Simulation summary

With DFT (LDA), we obtain for Pb3SnO6 [R-3] a calculated smallest direct gap of 1.427 eV. With DFT-r2SCAN, we obtain for Sc3In3Al2N8 [P2/m] a shortest distance from Al to its first shell of neighbours of 2.108 Å and a longest distance from Al to its first shell of neighbours of 2.187 Å. With MS1, we obtain for hexagonal TaAuAl [P-62m] a formation energy of -0.20 eV/atom. With HSE12s, we obtain for tetragonal MgZnGe2P4 [I-4] (using the MgCdGe2P4 cell parameters) a calculated smallest direct gap of 1.846 eV. Calculations on monoclinic Hg2Br3I [Cm] (at p = 0.5 GPa) with SevenNet-l3i5+D3(BJ) (machine-learned potential) (remark: without LO-TO splitting) yield a highest zone-center phonon frequency of 212 cm-1. With rVV10, we obtain for Sn2O3 [C2/m] (+1% biaxial strain in the (001) plane) a lowest optical phonon at the zone centre (negative if imaginary) of 60.28 cm⁻¹. With DFT-r2SCAN, we obtain for Ag2CdGeS4 [I-42m] (+1% uniaxial strain along [100]) an energy relative to the unstrained cell of 0.205 meV/atom and a uniaxial stress, positive in tension of 0.289 GPa. Calculations on orthorhombic Ni3PtAl4 [Pmmm] with DFT-r2SCAN yield a volume of 12.5 Å³/atom.